| crystal | system | functional | Wiberg bond order between La and the ligand's sulfuryl O | lowest La–OH2 Wiberg bond index | WBI_max(La–OH₂) |
|---|---|---|---|---|---|
| aqueous species La(HSO4)(H2O)7²⁺ | square antiprismatic, singlet, ligand bound by 1 sulfuryl O, protonated at sulfuryl O; ligand, in any protonation state: sulfate | ωB97M-V/SMD//B3LYP-D4 with no outer waters | 0.32 | 0.20 | 0.28 |